compound  space group  functional  remark  Pugh ratio (K/G)  longitudinal elastic wave velocity (vl) [km/s]  shear wave velocity [km/s]  average elastic wave velocity vm [km/s]  Debye temperature [K]  amorphous limit of the lattice thermal conductivity [W/m·K]
Sr7Y6SeF30  R-3  r2SCAN  -  1.99  5.59  3.07  3.42  427  1.1
Y4Mg  I4/mmm  r2SCAN  metallic, and in good metals electrons carry most of the heat  1.68  4.24  2.44  2.71  257  0.51
HoMnGe  No. 62  r2SCAN  metallic, and in good metals electrons carry most of the heat  1.58  4.33  2.54  2.81  311  0.72
RhZr3S6  No. 148  r2SCAN  metallic, and in good metals electrons carry most of the heat  1.56  5.36  3.15  3.50  384  0.89